First-principles data

With PET-MAD-S 1.6 (machine-learned potential), we obtain for the (010) surface plane of ordered In₀.₅Ga₀.₅N (#26) (5.8 Å thin film) a surface energy of 1.47 J/m2. Calculations on the (11-20) surface of MgGeN2 (P3m1) (4.8 Å film) with SevenNet-0 (machine-learned potential) yield a surface energy of 1.19 J/m2. Calculations on the (010) surface plane of ordered TiSi₀.₅Ge₀.₅ (#12) (7.3 Å thin film) with PBEsol yield a surface energy of 1.76 J/m2. With r2SCAN, we obtain for the (101̄0) surface plane of Mo₃CrN₄ (#164) (9.8 Å thin film) (remark: doubtful) a surface energy of 2.18 J/m2. Calculations on the (100) surface of SnPb2Se2Te (Immm) (6.5 Å film) with PET-OMat-S (machine-learned potential) yield a surface energy of 0.43 J/m2. With PET-MAD-S 1.6 (machine-learned potential), we obtain for the (100) surface of Hf4PdCd (C2/m) (17.8 Å film) a surface energy of 2.79 J/m2. With PBEsol, we obtain for the (010) surface of 2-MnP4 (P-1) (21.4 Å film) (remark: doubtful) a surface energy of 1.10 J/m2. Calculations on the (100) surface plane of Zn₃S₂Se (#44) (7.6 Å thin film) with PBEsol (remark: doubtful: it includes the strain energy of another functional's geometry) yield a surface energy of 0.55 J/m2. Calculations on the (112̄0) surface plane of Sn₂PbSeTe₂ (#156) (8.8 Å thin film) with PET-OMat-S (machine-learned potential) yield a surface energy of 0.18 J/m2. Calculations on the (110) surface plane of chalcopyrite MgSiN₂ (8.1 Å thin film) with PET-MAD-S 1.6 (machine-learned potential) yield a surface energy of 2.20 J/m2. With PBEsol, we obtain for the (100) surface plane of FeCoNi (#107) (3.7 Å thin film) a surface energy of 2.74 J/m2. Calculations on the (112̄0) surface plane of ordered Na₀.₇₅Li₀.₂₅S (#187) (8.6 Å thin film) with PET-OMAD-S (machine-learned potential) yield a surface energy of 0.37 J/m2. Calculations on the (11-20) surface of HfZrN2 (P-6m2) (6.2 Å film) with PET-OMAD-S (machine-learned potential) yield a surface energy of 2.48 J/m2. Calculations on the (100) surface plane of rutile SnO₂ (4.8 Å thin film) with RPBE yield a surface energy of 0.84 J/m2. With PET-OMat-S (machine-learned potential), we obtain for the (001) surface plane of TaGeSi (#5) (13.3 Å thin film) a surface energy of 1.67 J/m2. With PBEsol, we obtain for the (11-20) surface of Cd2SSe (P3m1) (6.4 Å film) (remark: doubtful: it includes the strain energy of another functional's geometry) a surface energy of 0.36 J/m2.